ZrTi5O6 (space group P-6) was studied in PBEsol (remark: doubtful: it includes the strain energy of another functional's geometry), where its formation energy referenced to the P6̄2m phases of TiO and ZrO equals 23.22 meV/atom.